Calculated properties

Within r2SCAN, for the best-conducting or the mean polarisation, PrRh2SbN (Cmcm, orthorhombic) (remark: above a zero of ε1 at 1.03 eV that is too damped to count) is found to have a first plasmon energy E_p (best-conducting or mean polarisation) of 15.26 eV. Within r²SCAN, the (001) surface of Y4SiS3 (I4/mmm) is found to have a specific surface energy of 0.78 J/m^2. Within HSE06, Zn2GeO4 (R-3, rhombohedral) is found to have a calculated VBM–CBM gap of 4.07 eV. In the lab, it shows a band gap of 4.9 eV (300 K). Pt2GeS6 (P-31m, trigonal) (temperature: 300) was studied in r2SCAN+rVV10, where its c-axis lattice thermal conductivity at room temperature from the Boltzmann transport equation with r2SCAN equals 2.45 W/m-K. Within HSE06, on the structure from r2SCAN, of the electrons alone, at long wavelengths, CdZnSi2As4 (I-4, tetragonal) is found to have a Δn (HSE06) of 0.011 and an index of refraction calculated with HSE06 of 3.241. NH4In4Br5 (P-4, tetragonal) was studied in r2SCAN+rVV10, where its formation energy from the elements equals -0.65 eV atom⁻¹. AlIrTeO6 (P-42_1m, tetragonal) was studied in HSE06, where its calculated VBM–CBM gap equals 1.42 eV. Cs2PbGe (P-42c, tetragonal) was studied in HSE06, where its calculated VBM–CBM gap equals 1.30 eV. Within r²SCAN, IrSiSe (P2_1/c, monoclinic) (temperature: 300, grain: 20) is found to have a phonon thermal conductivity κ_ph in the direction where it is highest, from the Boltzmann equation with r2SCAN at room temperature of 27.27 W/m-K, an average LTC at room temperature excluding isotope scattering, from r2SCAN Boltzmann transport calculations of 25.13 W/m-K, a four-phonon scattering fraction for heat-carrying modes at room temperature from the Boltzmann transport equation with r2SCAN of 1.7 %, a phonon mean free path at which the normalized cumulative κ_L reaches 0.5 (BTE with r2SCAN, T = 300 K) of 161.8 nm, a lattice thermal conductivity along the a axis at room temperature from the Boltzmann transport equation with r2SCAN of 21.73 W/m-K and a κ_ph(300 K) parallel to b from the Peierls–Boltzmann equation at the r²SCAN level of 27.27 W/m-K. Within r2SCAN+rVV10, Mn6Al5Si6 (I4mm, tetragonal) is found to have a density ρ of 5.25 g/cm3, an energy above the lowest-energy combination of other phases of 50 meV/atom and a cohesive energy of 4.32 eV atom⁻¹. Within r2SCAN+U, K2Ni2O3 (I213) is found to have a calculated VBM–CBM gap of 1.55 eV. Within Boltzmann equation in PET-OMat, on a structure that the potential relaxed and DFT didn't, VBO3 (R-3c, rhombohedral) (temperature: 300, grain: 50) is found to have an off-diagonal share of the lattice thermal conductivity at room temperature in an MLIP-based BTE calculation of 1.63 %, a fraction of the scattering of heat-carrying phonons arising from four-phonon (4ph) processes at room temperature in a Boltzmann transport calculation with a machine learning interatomic potential (MLIP) of 4.3 %, a phonon mean free path at 50% cumulative lattice thermal conductivity at room temperature (BTE, machine-learning potential) of 39.7 nm, a lattice thermal conductivity κ_a at room temperature (Boltzmann transport, ML potential) of 31.77 W/m-K, a κ_L along b at room temperature (BTE, MLIP) of 31.77 W/m-K and a lattice thermal conductivity along the c axis at room temperature (BTE, MLIP) of 29.24 W/m-K. La2(SO4)(SeO3)2 (C2/c) was studied in HSE06, where its calculated VBM–CBM gap equals 5.53 eV. Within r²SCAN, Ga3AsS3(02-21) surface (R3m, rhombohedral) (remark: may be polar) is found to have a specific surface energy of 0.63 J/m^2. Ge3N4 (Pmn2_1, orthorhombic) was studied in r²SCAN, where its formation energy from the elements equals -0.07 eV atom⁻¹. In the lab, Ge3N4 (phase not stated) shows a formation enthalpy of -15.1 kcal/mol (298 K). Within r²SCAN, W3B4 (Immm) is found to have an average volume per atom of 9.6 Å³ per atom. BiMgO3 (R3, rhombohedral) was studied in r2SCANh, where its net magnetic moment μ equals 0.00 μB per atom. KMoOCl2F3 (P-1) was studied in the Bethe-Salpeter equation (on r2SCAN's bands), where its BSE binding energy of the lowest singlet exciton equals 2.576 eV, its first bright exciton energy above S_1 equals 643 meV, its splitting between the lowest singlet and the first non-dark singlet equals 643 meV, its total oscillator strength per unit volume of the lowest-energy bright exciton equals 0.43 per nm³, its oscillator strength of the first bright exciton along its strongest polarization direction equals 1.3 per nm³ and its singlet–triplet energy gap ΔE_ST equals 325.1 meV. ScBeZn(11-22) surface (P-6m2, hexagonal) was studied in r²SCAN, where its vacuum work function equals 3.69 eV. La2W3O12 (C2/c) (temperature: 300) was studied in r2SCAN+U, where its Γ_4ph/Γ_total of heat-carrying phonons at room temperature (r2SCAN+U, BTE) equals 10.5 % and its mean free path at which the normalized cumulative κ_ph reaches 0.5 at room temperature in r²SCAN+U BTE calculations equals 16.5 nm. Within HSE06, CsLiGaF5 (C2/c, monoclinic) is found to have a calculated VBM–CBM gap of 8.44 eV. FeCoPt (Imma, orthorhombic) was studied in r²SCAN, where its largest local moment equals 3.02 μ_B, its magnetization equals 1.60 T, its magnitude of the spin polarization at the Fermi level equals 59 % and its FM stabilisation energy against the most favourable competing order equals 181 meV per magnetic atom. anti-Th3P4-type Pr4As3 was studied in r2SCAN+rVV10, where its density ρ equals 7.04 g/cm3, its energy above the lowest-energy combination of other phases equals 33 meV/atom and its total density of states (TDOS) at E_F equals 0.96 per eV per atom. Measurements on it find a density of 7.196 g/cm³ (anti-Th3P4 type, X-ray diffraction). Within G0W0 with spin-orbit coupling, ZnBe2Se2S (Imm2, orthorhombic) is found to have a calculated VBM–CBM gap of 4.25 eV.